Calculated properties

According to r2SCAN+U shifted to the HSE06 gap, Cu3Co9O16 in C222 has a refractive index at long wavelengths of 2.47, an electronic permittivity of 6.09, a refractive index at 589 nm of 2.67, a birefringence at long wavelengths of 0.029, a birefringence at 589 nm of 0.035 and an onset of direct absorption at 1 per μm of 2.47 eV.
At the r2SCAN shifted to the HSE06 gap level, Li2CeSc2Se6 in C2/m shows a refractive index at long wavelengths of 2.65, an electronic permittivity of 7.00, a refractive index at 589 nm of 3.10, a birefringence at long wavelengths of 0.271, a birefringence at 589 nm of 0.514 and an onset of direct absorption at 1 per μm of 2.17 eV.
According to r2SCAN+rVV10 shifted to the HSE06 gap, Fr2NaCmBr6 in Fm-3m has a refractive index at long wavelengths of 1.75, an electronic permittivity of 3.06, a refractive index at 589 nm of 1.78, a Abbe number of 40, an onset of direct absorption at 1 per μm of 5.48 eV and a computed onset above band gap of 0.14 eV.
According to r2SCAN shifted to the HSE06 gap, KAlPH in P6_3mc has a refractive index at long wavelengths of 2.21, an electronic permittivity of 4.89, a refractive index at 589 nm of 2.33, a birefringence at long wavelengths of 0.231, a birefringence at 589 nm of 0.290 and a Abbe number of 13.